Calculated properties

With HSE06, we obtain for boron-site indium (In_{B}) (next to 1 As and 3 P) in Al3B3P4As2 (Cm) (1 out of 6) a theoretical widest gap near the Fermi level of 0.990 eV and a theoretical gap between filled and empty levels of 0.990 eV.

Calculations on Ti4SbN2S (P-6m2) with PBEsol yield a density of states within about 0.2 eV of the Fermi level of 0.533 states/eV per atom, a shear modulus (Hill average) of 87.93 GPa, a Young's modulus (Hill average) of 226.0 GPa, an elastic constant C11 of 265.0 GPa, an elastic constant C12 of 124.9 GPa and an elastic constant C13 of 128.3 GPa.

With LDA, we obtain for strontium calcium vanadium oxide (Sr2CaV2O8) (Cm) (remark: doubtful) a mean electron effective mass of 1.89 m_e.

Calculations on scandium-site cadmium (Cd_{Sc}) in barium scandium silver oxide (Ba2ScAgO4) (P4/mmm) (1 out of 4) with r2SCAN yield a lattice constant a of 4.128 Å, a lattice constant c of 8.548 Å, a mean distance from the doped site to its 6 nearest neighbours of 2.212 Å and a change in volume per atom of 1.588 %.